DFT results

Crystal; Space group; Method; Excess enthalpy over a mechanical mixture of P63mc BP and P63mc BAs [meV/atom]
B4AsP3; Cm; RPA@r²SCAN; 15.04
B2AsP; Cm; GFN1-xTB (tight binding); 10.50